Computed values

## CaBeF4 in I41/a, temperature: 100
Boltzmann equation in the hybrid HSE06 results
mean lattice thermal conductivity at 100 K by the Boltzmann equation in HSE06: 15.30 W/(m K)
lattice thermal conductivity in its worst direction at 100 K by the Boltzmann equation in HSE06: 10.83 W/(m K)
ratio of the best direction's lattice thermal conductivity to the worst's at 100 K by the Boltzmann equation in HSE06: 1.62
mean width of the phonons, as a share of their frequency, at 100 K by the Boltzmann equation in HSE06: 0.51 %
share of the lattice thermal conductivity that is tunnelling between modes at 100 K by the Boltzmann equation in HSE06: 0.68 %

## TiV2C3 in Immm, (130) surface
r2SCAN results
surface energy: 1.47 J/m²